{"formula": "Hf1 O9 Pt1 Sn1 Sr3", "sg": "P21/c", "xc": "r²SCAN", "elastic shear modulus [GPa]": 83, "elastic modulus [GPa]": 214}
{"formula": "Ge2 Hf3 O12 Si1", "sg": "C2/c", "xc": "r²SCAN", "elastic shear modulus [GPa]": 107, "elastic modulus [GPa]": 279}
{"formula": "hafnium(IV) nitride", "sg": "P63/m", "xc": "r²SCAN", "elastic shear modulus [GPa]": 58, "elastic modulus [GPa]": 159}
{"formula": "Mg5Ta3N8", "sg": "R-3m", "xc": "r²SCAN", "elastic shear modulus [GPa]": 157, "elastic modulus [GPa]": 378}